Calculated properties

crystal	space group	system	method	N(E) within ~0.4 eV of EF [states/eV per atom]
ScNbC2	P63/mmc, hexagonal	lanthanum replacing scandium, on 1 of 8 sublattice sites	DFT-HSE06	0.221
SrRuGe3	P63/mmc, hexagonal	neutral strontium vacancy, 30-atom simulation cell	DFT-r2SCAN	0.434